{"formula": "(010)-oriented FeB-type TiSi surface", "sg": "Pnma", "case": "5.4 Å film", "xc": "PBE", "work function [eV]": 4.2}
{"formula": "TiSe", "sg": "Pnma", "case": "(100) surface, 9.6 Å film", "xc": "PBE", "work function [eV]": 4.5}
{"formula": "(100)-oriented LaNi2Si2 surface", "sg": "I4/mmm", "case": "8.2 Å film", "xc": "r²SCAN", "work function [eV]": 3.7}
{"formula": "FeTe2", "case": "thin (010)-oriented layer, about 9 Å thick, with S for the outermost Te", "xc": "PBEsol", "work function [eV]": 5.0}